DFT results

Calculations on CsC4O3N2H4I (space group P-1) with r2SCAN yield a calculated band gap of 3.06 eV. With r2SCAN, we obtain for Sm₃InS₆ (space group Pnnm) an electron density of states mass of 0.65 m_e, an effective density of conduction states at 300 K of 1.3e+19 per cm³, a distance to the next conduction band of 0.00 eV, a hole mass of 1.6 m_e, a hole density of states mass of 3.2 m_e and an effective density of valence states at 300 K of 1.4e+20 per cm³. Calculations on Pd₄Pt (space group R-3m) with HSE06 yield a calculated band gap of 0.00 eV. Calculations on Sc₂Ni₅GaB₂ (space group P4/mbm) with r2SCAN yield a mean Bader basin volume (Sc) of 9.7 Å³, a mean Bader basin volume (Ni) of 12.9 Å³, a mean Bader basin volume (Ga) of 14.2 Å³ and a mean Bader basin volume (B) of 8.7 Å³. Calculations on WNi4Pt4 (space group I4/mmm) with r2SCAN yield a states at the Fermi level per eV per atom of its element (W 5d) of 0.63, a states at the Fermi level per eV per atom of its element (Ni 3d) of 1.37 and a states at the Fermi level per eV per atom of its element (Pt 5d) of 0.55. With r2SCAN+U, we obtain for Ni(O₂)F (space group C222₁) a mean Bader charge (Ni) of 1.47 e, a mean Bader charge (O) of -0.37 e and a mean Bader charge (F) of -0.72 e. Calculations on CoB (cobalt monoboride) (space group I4₁/amd) with r2SCAN+SOC yield a magnetic anisotropy constant of 0.35 MJ/m³, a magnetic anisotropy energy of 0.034 meV per magnetic atom, a magnetic anisotropy field of 3.8 T, a magnetic hardness parameter of 2.84, a bound on the energy product of 11 kJ/m³ and a spin magnetisation of 0.23 T. Calculations on Cu7Zn4Al (space group P-1) with r2SCAN yield an elastic constant (C44) of 34.7 GPa, an elastic constant (C55) of 56.6 GPa, an elastic constant (C66) of 27.9 GPa, an elastic constant (C14) of 4.3 GPa, an elastic constant (C15) of -9.7 GPa and an elastic constant (C16) of -7.1 GPa. With r2SCAN+rVV10, we obtain for RbKAs₂P (space group Fmmm) a distance to the next valence band of 0.56 eV. Calculations on Ba₂PtAu₃ (space group Pmm2) with r2SCAN yield a plasma frequency of 3.63 eV, a rms Fermi velocity of 6.84 ×10⁵ m/s, a resistivity times mean free path of 26.7 ×10⁻¹⁶ Ω m², a lowest plasma frequency of 2.78 eV, a highest plasma frequency of 4.17 eV and a resistivity times mean free path along best axis of 19.4 ×10⁻¹⁶ Ω m². Calculations on TiAu (space group P4/mmm) with r2SCAN yield a reflectance (450 nm) of 47 %, a reflectance (550 nm) of 52 %, a reflectance (633 nm) of 49 % and a reflectance (650 nm) of 50 %. Calculations on La2MgZnS5 (space group Cmc21) with r2SCAN yield an electron effective mass of 0.73 m_e. With r2SCAN shifted to the HSE06 gap, we obtain for Sr3O2(PO4) (space group Cmc21) a refractive index at long wavelengths of 1.84, an electronic permittivity of 3.38, a refractive index at 589 nm of 2.12, a birefringence at long wavelengths of 0.512, a birefringence at 589 nm of 1.136 and an onset of direct absorption at 1 per μm of 2.52 eV. Calculations on AgSc(SeO3)2 (space group Pnma) with r2SCAN yield a gap slope with pressure of 4.0 meV/GPa, a calculated gap slope with log volume of -0.20 eV, a calculated least direct gap slope with log volume of -0.04 eV and a hydrostatic bulk modulus of 49.8 GPa. Calculations on Ti₃NiZn₂ (space group P4/mmm) with r2SCAN yield an electrons per atom (filled shells, Ti 3d) of 3.1, a band centre from the Fermi level (filled shells, Ti 3d) of -1.76 eV, an electrons per atom (filled shells, Ni 3d) of 8.8, a band centre from the Fermi level (filled shells, Ni 3d) of -2.55 eV, an electrons per atom (filled shells, Zn 3d) of 9.9 and a band centre from the Fermi level (filled shells, Zn 3d) of -7.44 eV. With r2SCAN+rVV10, we obtain for K₂AgPuCl₈ (space group P2/m) a hole mass (along b) of 1.5 m_e and a hole mass (at 9° from [101]) of 16 m_e.